Computed values

hybrid DFT (HSE06) gives BiTeI (P3m1) a calculated minimum direct band gap of 1.76 eV. Measurements on BiTeI (P-3m1) find a band gap of 0.38 eV.